a shorted parallel-plate capacitor made of (0001)-oriented WZ Zn$_{0.67}$Mg$_{0.33}$O and (111)-oriented, nitrogen-terminated ZrN electrodes (8 cation planes thick, ordered alloy with zigzag chains of the rarer cation, rock-salt ZrN strained to fit the film, abrupt single-domain model) was studied in RPBE on r2SCAN+rVV10 geometries (remark: the same calculation in r2SCAN+rVV10 missed its lab check; an electrode reconstructed; a band edge is near the Fermi level in r2SCAN+rVV10, so carriers may spill into the film; includes any change in the interface's bonding), where its switching-induced shift of the electron injection barrier (P away from minus toward the electrode) equals 0.57 eV.

Within TASK on r2SCAN+rVV10 geometries, a wurtzite AlN(0001) capacitor with short-circuited Pt(111) electrodes (8 cation planes thick, fcc Pt strained to fit the film, abrupt single-domain model, with 1/3 N removed and 1/3 O added for each outermost cation at its top interface, at the top electrode) (remark: the same calculation in r2SCAN+rVV10 missed its lab check; an electrode reconstructed; includes any change in the interface's bonding) is found to have a switching-induced shift of the electron injection barrier (P away from minus toward the electrode) of 0.80 eV.